{"compound": "PbSi3C4", "space_group": "P3m1", "system": "bismuth at the silicon position (site 3 of 3), 1 in 12", "method": "DFT-PBEsol", "unit-cell edge length a [Å]": 3.276, "c lattice constant [Å]": 10.83, "average nearest-neighbor distance at the 4-coordinate dopant site [Å]": 2.215, "ΔV_atom/V_atom [%]": 3.926}